Simulation summary

According to RPBE, Al(111) with a top layer of composition Al0.75Pb0.25 (remark: the added element's arrangement is assumed) has a work function of 3.54 eV.
According to r²SCAN on PBEsol geometries, randomly distributed substitutional Nb on Ru sites in hexagonal Ru (space group P63/mmc, no. 194) (concentration of 6.2 per 100 host sites) has an approx. Ru share of PDOS(EF) of 95 % and an approx. Nb share of PDOS(EF) of 5 %.
At the rev-vdW-DF2 level, the band of the Si-N stretch of NH2 bonded to Hf and Si (mixed with the Si-N stretch of NH bonded to Hf and Si; symmetric Si-N stretch of N bonded to Hf and two Si; the higher in wavenumber of 2 such; 2 modes per cell) at the reacting site after the step N-H* + N-HfCl3* → (N)2HfCl2* + HCl (earlier: HfCl4 binds at N-H and loses Cl as HCl) on (0001) surface of β-Si3N4 bearing 6.0 NH2 and 6.0 NH per square nanometer (1.5 nm² surface cell) (remark: not checked against measurements; the product may have lower forms) shows an infrared band strength per cell for out-of-plane polarisation of 38 km/mol.
According to LAK ΔSCF on r²SCAN geometries, a Ga atom (with a share of the trapped electrons; neighbours O at 1.86, 1.90 and 1.98 Å; nearest metal Zn at 2.44 Å; 3.14 Å from the defect) at an O vacancy holding one H (charge -1; as H on metal; the missing O was bonded to 2 Ga and 1 Zn; nearest metals Zn at 1.7 Å, Ga at 1.9 Å, Zn at 2.5 Å, Zn at 3.0 Å and Ga at 3.1 Å) in amorphous Ga-Zn mixed oxide with a molar Ga-to-Zn ratio of 1:1 (remark: not checked against measurements; a learned potential made the glass; metals trap two of the electrons; includes a lasting rearrangement of the glass; without the cell's charged background, about 0.2 eV higher per unit of positive charge) has a Ga 2p chemical shift in binding energy, referenced to the average of all Ga sites in the defect-free film of -0.67 eV.
At the HSE level, substitutional As on the Mg site in tetragonal ordered Mg0.5Zn0.5Se (space group P-4m2, no. 115) (ordered phase of the alloy) shows a PL band width W(300 K) for hole capture by the 0 state of 0.54 eV.
According to r²SCAN ΔSCF on r²SCAN+rVV10 geometries, a surface Ta atom (bonded to 5 N, and to N of the adsorbate; 0.3 Å below the adsorbate-free surface's top heavy atom; Ta-N 2.08 to 2.45 Å, Ta-adsorbate N 1.93 Å) beside reacted W(NtBu)2(NMe2)2 (split into C10H24N3W (on N and Ta) and C2H6N (on Ta)) on adsorbate-free cubic-phase TaN(100) with structural distortion (coverage = 0.65/nm2) (remark: its lab check passed, but had no case like this; the thin slab distorts; the surface is metastable, as it has a lower form; the slab is probably too thin, so it may be 0.4 eV off; other products may be lower) has a Ta 4f7/2 core-level shift with respect to the substrate line of 0.64 eV, an initial-state term of ΔEB(Ta 4f7/2) relative to the substrate line of 0.35 eV and a final-state term of ΔEB(Ta 4f7/2) relative to the substrate peak of 0.29 eV.
At the rev-vdW-DF2 level, an ordered monolayer of the amine C4H11N (R-NH2 → RNH2*, R = butyl) on pristine (111) facet of Pd (1-molecule cell, 5.09 molecules/nm²) (remark: this kind of calculation missed its lab check; r2SCAN+rVV10's magnetism here may be an artefact; such tilts were far too large) shows a chain tilt angle from the surface normal of 31 degrees.
According to r²SCAN on HSE06 geometries, a pair made of substitutional Li on the Mg site and a vacancy on the O sublattice in B1 MgO (charge 0, spin 1/2, about C4v symmetry, nucleus: O with 6 Mg at 2.09 to 2.11 Å, 6.33 Å from the atom with the most spin, mean of 4 alike) (remark: in a test radical the isotropic part was over 25% off the all-electron value) has an isotropic ¹⁷O HFCC of -1.32 MHz and an electron–nuclear dipolar coupling constant T for ¹⁷O (A∥ = A_iso + 2T) of -0.14 MHz.
At the optB88-vdW//rev-vdW-DF2 level, Al(C2H5)3 adsorbed on Al-terminated γ-TiAl(110) precovered with 8.8 Cl per nm² (1.37 nm² cell) (remark: the same calculation in rev-vdW-DF2 missed its lab check on clean surfaces; the surface itself rearranges; the layer rearranges into a lower form than its reference; an adsorbed state may be short-lived; the search may have missed a lower arrangement of the layer; may include a further rebuilding of the surface; the layer is metastable) shows an energy of adsorption (negative = exothermic) of -0.86 eV.
According to transition-state theory on HSE06-D3(BJ)//r²SCAN+rVV10, the etch step NF3(g) → F (on 1 Ti) + F (on 2 Ti) + NF (on 1 O), which frees NOF, with the surface's Ti-O and Ti-O parted (NF3 breaking its N-F bond) on clean (101) surface of anatase TiO2 (1.16 nm² supercell) (remark: not checked against measurements) has a log10 of the rate per empty site in s⁻¹ for gas-phase reactant at 1 Torr crossing the barrier at 25 °C of -11.4, a log10 of the rate per empty site in s⁻¹ for gas-phase reactant at 1 Torr crossing the barrier at 250 °C of -5.8, a log10 of the rate per empty site in s⁻¹ for gas-phase reactant at 1 Torr crossing the barrier at 600 °C of -2.6, a log10(k/s⁻¹) from the adsorbed state at 25 °C of -5.4, a log10(k/s⁻¹) from the adsorbed state at 250 °C of 2.2 and a log10(k/s⁻¹) from the adsorbed state at 600 °C of 6.3.
According to r²SCAN+rVV10 with HSE06 band edges, interstitial C in rock-salt PbSe (space group Fm-3m) (remark: a lower state may be missing; this method missed its lab check on levels) has a ZPL for capture of a valence-band hole (initial charge state -1) of 0.56 eV, a Franck–Condon shift for hole capture at charge -1 of 0.21 eV, an average phonon energy for hole capture in charge state -1 of 29 meV, a S (Huang–Rhys, lower bound) for h⁺ capture at q = -1 of 7.4, a classical NMP hole-capture barrier (initial charge state -1) of 0.14 eV and a PL band width W(300 K) for hole capture by the -1 state of 0.26 eV.
At the harmonic transition-state theory on r²SCAN+rVV10//rev-vdW-DF2 level, the surface reaction Ir(hfac)(CO)2* -> Ir(CF3C(O)CC(CF3)O)(CO)2* + H* over the (211) facet of Ir precovered with 2.2 B per nm² (1.82 nm² cell, hfac: hexafluoroacetylacetonate) (remark: the same calculation in rev-vdW-DF2 missed its lab check on clean surfaces' barriers; may be too fast, as any rise to the separated fragments isn't counted) shows a log10 of the forward rate constant in s⁻¹ at 200 °C of 4.5, a log10 of the forward rate constant in s⁻¹ at 300 °C of 6.0, a log10 of the forward rate constant in s⁻¹ at 400 °C of 7.1 and a log10 of the reactive sticking coefficient at 300 °C of 0.0.